Simulation summary

Compound; Symmetry; Method; Ratio of the density of states at the Fermi level to its mean on the emptier side; Mean density of states on the emptier side [per eV per atom]
Hf3Se; Cmcm; r2SCAN; 0.864; 0.63
Zr2Ni17; R-3m; r2SCAN; 1.389; 0.73